corundum-type In$_2$S$_3$, (0001) facet, slab thickness = 6.0 Å; HSE06@PBE; ionization energy: 6.55 eV
BaZrTe$_6$ [No. 38], neutral point defect Zr$_{i}$, 32 atoms/cell; PBE+D3(BJ); largest shift of a host atom: 2.453 Å
PdTaNbS6 [Cm], sheet, 1 layer; PBE+D3(BJ); density of states within about 0.2 eV of the Fermi level: 0.158 states/eV per atom
ferroelectric orthorhombic ZrO$_2$, (100) facet, slab thickness = 10.5 Å; DFT-PBE; electron affinity: 3.71 eV; vs lab value: ZrO2 (phase not stated): electron affinity 2.5 eV
InGa$_2$As$_3$ [No. 44], (010) facet, slab thickness = 12.5 Å; DFT (r2SCAN); surface energy: 0.67 J/m2
PbSnSe$_2$Te [No. 160]; rVV10; density of states within about 0.2 eV of the Fermi level: 0.408 states/eV per atom
beta-NaFeO2-type MgSiN$_2$, neutral point defect Mg$_{i}$, 32 atoms/cell; DFT-PBEsol; largest shift of a host atom: 1.523 Å
Hf$_5$ZrN$_6$ [No. 187], point defect B$_{N}$ (site 1 of 3), 5.56% B doping; DFT (r2SCAN); lattice constant a: 3.156 Å; lattice constant c: 16.32 Å; mean distance from the doped site to its 6 nearest neighbours: 2.289 Å; change in volume per atom: 1.111 %
InAlPSb [No. 156], point defect Cd$_{In}$, 1 out of 9; DFT (r2SCAN); density of states within about 0.4 eV of the Fermi level: 0.099 states/eV per atom
orthorhombic LaGaO$_3$ [No. 62], (100) facet, slab thickness = 8.3 Å; DFT-PBEsol; mean distance to the nearest neighbour: 2.024 Å; distance between the film's outermost nuclei: 7.429 Å; shortest distance between two atoms: 1.883 Å
InGa2Al3P6 [P31m]; DFT-PBEsol; hole mass (harmonic mean over directions): 0.309 m_e; shear modulus (Hill average): 44.01 GPa; Young's modulus (Hill average): 112.2 GPa; highest zone-centre vibration of the computed cell: 423.2 cm⁻¹; energy of mixing from InAlP2 and GaAlP2 in the P3m1 structure: -5.484 meV/atom; Poisson's ratio (Hill average): 0.274
ordered Mg$_{0.5}$Zn$_{0.5}$O [No. 156], neutral point defect v$_{O}$ (site 5 of 6), supercell size: 48 atoms, reference: pure elements; DFT-PBEsol; defect formation energy: 5.27 eV